Formula	Space group	Method	Hole mass (harmonic mean over directions) [m_e]	Largest spin moment on one atom [μB]
chromium selenide bromide (CrSeBr)	Pmmn	r²SCAN-L	0.171	3.032